First-principles data

PBEsol on r²SCAN geometries predicts that Mo migration by the vacancy mechanism in Ta4N3 in I4/mmm (an ordered alloy, on Ta's site, paired with a vacancy of Ta) (remark: the same calculation in r2SCAN missed its lab check) has a Q at fixed vacancy concentration of 4.62 eV.

rev-vdW-DF2 predicts that the reaction Al(CH3)3Cl* → Al(CH3)3* + Cl* on Al-terminated Al3Ta(110) (remark: this method missed its lab check; only an estimate, as no saddle converged) has an activation energy (E_a) relative to the adsorbed reactant state of 0.35 eV.

rev-vdW-DF2 gives an adlayer of MeCp on Al/Sc-terminated Al3Sc(111) (periodic surface cell of 2.03 square nanometres) a Φ(θ = 2.0 nm⁻²) of 3.78 eV and an average net Bader charge on each adsorbate at 2.0 nm^-2 of -0.62 e.

r²SCAN with semicore states gives an In atom (bonded to 6 O at 2.05 to 2.25 Å) in a-InGaZnO₄ cooled at a rate of 3 × 10¹² K/s (non-defective cell, melt-quench realization 4) (remark: such values missed their lab check, which had only other elements; a learned potential made the glass) a ¹¹⁵In quadrupole coupling C_Q (eQV_zz/h) of 173 MHz.

harmonic transition-state theory on rev-vdW-DF2 predicts that the reaction Al(Me-amd)I* → Al(Me-amd)* + I* on Al/Ir-terminated IrAl(110) (Me-amd: N,N'-dimethylacetamidinate) (remark: this method missed its lab check on barriers) has a log10(k_1/s⁻¹), forward step, T = 200 °C of 11.4, a log10(k_1/s⁻¹), forward step, T = 300 °C of 11.6, a log10(k_1/s⁻¹), forward step, T = 400 °C of 11.7 and a lg(k_rev/s⁻¹) at 300 °C, site-normalised, unit coverages of 8.6.

rev-vdW-DF2 predicts that the reaction RuF4* → RuF3* + F* on Al-terminated RuAl(100) precovered with 11.2 F per nm² (periodic surface cell of 1.07 square nanometres) (remark: the surface itself rearranges; the layer rearranges into a higher form than its reference, and a lower one may exist) has a ruthenium-fluorine distance in the activated complex (bond being broken) of 2.70 Å, a ν_imag of the transition state (magnitude, slab frozen) of 86 cm^-1, a net Bader charge of the adsorbate at the transition state of -2.95 e and a ZPE correction to the forward barrier of -0.04 eV.

DD-r²SCAN predicts that the oxygen-vacancy pair (OP–VGa) in zinc-blende gallium monophosphide in F4̄3m (most stable configuration of each charge state) (remark: not checked against measurements) has a (0/-) charge transition level above the VBM of 0.57 eV, a pressure coefficient of the (0/-1) transition level relative to the valence band maximum of -11 meV/GPa and a pressure derivative of the (0/-1) level depth below the conduction-band minimum of -7 meV/GPa.

RPBE at r²SCAN's lattice gives a sulfur-on-zinc antisite defect (SZn) in zinc-blende ZnS (charge -1, C1 symmetry, local vibrational mode: the only one, mainly a stretch of S-S) (remark: may depend on the cell's size and k-points) a wave number within the harmonic approximation of 420 cm^-1.

PBE0-D3(BJ)//ωB97X-D3(BJ) predicts that gaseous MoCl(NMe2) (name: chloro(dimethylamido)molybdenum) (remark: not checked against measurements) has a vertical ionization potential of 7.49 eV, an adiabatic ionization potential of 6.86 eV and a vertical electron affinity of 0.54 eV.

r²SCAN with HSE06 band edges gives an interstitial titanium atom (Tiᵢ) in anosovite-type tritantalum pentanitride (remark: a lower state may be missing; a further charge may be stable) a highest stable charge q of 4 e and a lowest stable charge state of 0.00 e.

LC-ωPBE-D3(BJ)/SMD//B3LYP-D4 gives the aqueous cleavage of the Si-N bond of Si(NH2)2(OH)-NHSiH3 (a cluster model of silicon nitride) by H2F3⁻ (3 further explicit waters, etchant at 1 mol/L, an alternative to the lowest path found, associative path) (remark: this method missed its lab check; ωB97M-V's Si-N barriers are far below those from measured etch rates) a ΔG‡ at 25 °C (maximum rise in G from the reactants or any prior minimum) of 50.8 kJ mol⁻¹.

PBE0-D3(BJ) gives the gas-phase reaction Zr(OEt)4 + H2S → Zr(OEt)3(SH) + EtOH (remark: not checked against measurements; the saddle lies below the separated products; the barrier from the reactants' complex may be much higher) a one-step enthalpic barrier at 298 K, measured from the isolated reactants of -1.2 kJ mol⁻¹ and an activation entropy at 298 K and 1 bar for a single step, relative to separated reactants of -160 J/(mol K).

r²SCAN+rVV10 predicts that the reaction Al-O + HCl → Al-Cl + H-O of one molecule with one Al-O bond in amorphous Al2O3 (lowest found in a search over such bonds) (remark: this method missed its lab check on reaction energies; a learned potential made the glass; the search is unsure in glasses with a metal; the attacked bond doesn't fully break) has a ΔE_r with respect to the isolated gas molecule and the empty glass host (exothermic if < 0) of -0.48 eV.

scalar-relativistic MP2 predicts that the Na–Ti pair (neutral atoms, isolated) (collision: head-on, energy: CM frame, electronic state: lowest found) (remark: not checked against measurements; less sure, as one determinant describes the pair poorly) has an internuclear separation at closest approach for E = 1 eV of 2.212 Å and an internuclear separation at closest approach for E = 3 eV of 1.811 Å.

HSE06 on r²SCAN+rVV10 geometries gives a substrate-free ZrO₂ film 6 cation layers thick, cut parallel to the (010) plane of the monoclinic P21/c crystal (each face losing 1 O per 27 Å² and gaining 2 F for every O lost) (remark: this method missed its lab check; the k-mesh can miss a band edge) an average bulk-referenced IP of the two surfaces of 9.02 eV.

optB88-vdW//rev-vdW-DF2 predicts that the reaction of adsorbed Al(CH₃)₃I with adsorbed MoO₂I to form adsorbed Al(CH₃)₂I and MoO₂(CH₃)I on Mo(321) (remark: the same calculation in rev-vdW-DF2 missed its lab check; only an estimate, as no saddle converged; further bonds break past the saddle) has a ΔE‡ from the separately adsorbed reactants of 1.23 eV.